DFT results

crystal & space group & case & theory & incompressibility [GPa] \\
\hline
ZnCdHgAsI3 & Pm & - & PET-OMAD-S (machine-learned potential) & 17 \\
ScMoSnN & P-6m2 & - & SevenNet-0 (machine-learned potential) & 179 \\
zinc tantalum niobium nitride (Zn$_{4}$TaNbN$_{6}$) & Cm & - & DFT-HSE06 & 153 \\
barium strontium calcium selenide (Ba$_{2}$SrCaSe$_{4}$) & P2/m & - & PET-MAD-S 1.6+D3(BJ) (machine-learned potential) & 45 \\
W$_{3}$TiCN$_{3}$ & P4mm & - & PET-OMAD-S (machine-learned potential) & 284 \\
intermetallic CoAl$_{3}$ & P6$_{3}$/mmc & - & DFT-HSE06 & 143 \\
mercury magnesium sulfide (HgMg$_{4}$S$_{5}$) & I$\bar{4}$m2 & - & DFT-HSE06 & 59 \\
intermetallic Nb$_{2}$MoIr & Fm$\bar{3}$m & - & DFT-PBEsol & 257 \\
Be4SO3 & Cm & - & DFT-PBEsol & 155 \\
barium strontium tantalum oxide (BaSrTa$_{2}$O$_{6}$) & P4/mmm & - & DFT-HSE06 & 200 \\
MnCo5Pt2 & I4/mmm & - & DFT-PBEsol & 214 \\
Ge$_{3}$C & Imm2 & - & DFT-r2SCAN & 105 \\
NbZn2 & I4/mmm & - & DFT-HSE06 & 126 \\
intermetallic RhCuAl$_{2}$ & P4/mmm & - & DFT-PBEsol & 172 \\
intermetallic TiNbMoIr & F$\bar{4}$3m & - & DFT-PBEsol & 245 \\
NbTi$_{2}$C$_{2}$N & P3m1 & - & DFT-PBEsol & 288 \\
LuInSi$_{2}$O$_{7}$ & C2 & - & PET-OMAD-S (machine-learned potential) & 142 \\
intermetallic Pd$_{3}$Pt$_{5}$ & Amm2 & - & DFT-PBEsol & 253 \\
MgLu3Y2 & P4/mmm & - & SevenNet-l3i5 (machine-learned potential) & 47 \\
Zn2TiGeO6 & R3 & - & BEEF-vdW & 171 \\
zinc iridium sulfide (ZnIr$_{2}$S$_{4}$) & Fd$\bar{3}$m & - & DFT-PBEsol & 120 \\
In$_{2}$AlP$_{2}$As & P$\bar{3}$m1 & - & DFT-r2SCAN & 87 \\
zirconium aluminum boride (ZrAlB$_{4}$) & Pmmm & 1:1 superlattice & PET-MAD-S 1.6 (machine-learned potential) & 178 \\
rubidium scandium indium iodide (RbScIn$_{2}$I$_{6}$) & R3 & - & PET-MAD-S 1.6 (machine-learned potential) & 10 \\
intermetallic BaMgPdCd & R3m & - & MACE-MPA-0 (machine-learned potential) & 32 \\
tungsten chromium nitride (WCrN) & P4/nmm & - & DFT-HSE06 & 362 \\
intermetallic LiNbOsPb & F$\bar{4}$3m & - & DFT-PBEsol & 167 \\
Co2InGe2 & P-3m1 & - & DFT-HSE06 & 135 \\
SnGe$_{7}$Si$_{4}$ & P1 & - & PET-MAD-S 1.6 (machine-learned potential) & 69 \\
intermetallic Y$_{2}$ScGa$_{6}$ & P6/mmm & - & PET-OMAD-S (machine-learned potential) & 75 \\
Cd2HgS2Te & I-4m2 & - & DFT (LDA) & 57 \\
Hf2SnSiO8 & Cmm2 & - & PET-OMat-S (machine-learned potential) & 210 \\